Task: estimate the DD-PBE0 on HSE06 geometries result for a missing oxygen atom in cubic Y2O3 [Ia-3, #206] (charge -1, spin 1/2, about C1 symmetry, nucleus: Y with 6 O at 2.24 to 2.38 Å, 3.9 Å from the atom with the most spin) (remark: hardly checked against measurements for such a metal; the orbital term is left out, and may be large; the isotropic part lacks core polarization).
Answer: isotropic part of the ⁸⁹Y hyperfine tensor -10.9 MHz and ⁸⁹Y uniaxial hyperfine constant (A∥ − a_iso)/2 -1.77 MHz